First-principles data

LAK on r²SCAN geometries predicts that an H atom (neighbours Zn at 1.60 Å (which has 3 O), Zn at 1.86 Å (4 O); nearest O at 2.62 and 2.88 Å) at an O vacancy holding one H (charge -1; as H on metal; the missing O was bonded to 1 Ga and 3 Zn; nearest metals Zn at 1.8 Å, Zn at 1.9 Å, Zn at 2.0 Å, Ga at 3.0 Å and In at 3.3 Å) in non-crystalline InGaZnO4 (remark: such values missed their lab check, which had only other elements; a learned potential made the glass; it may ionize in a larger cell; metals trap two of the electrons, and in HSE06 such forms are almost never as stable as charge +1) has a nuclear quadrupole coupling constant C_Q of ²H of 0.052 MHz and an electric field gradient asymmetry parameter of 0.43.